Task: estimate the PBEsol result for the (11-20) face of OsCoF6 in R-3, No. 148 (5.2 Å film).
Answer: theoretical electronic band gap 0.00 eV

Task: estimate the LDA result for the (100) face of PdSrSb in I41md, No. 109 (9.0 Å film).
Answer: E_vac − EF 3.75 eV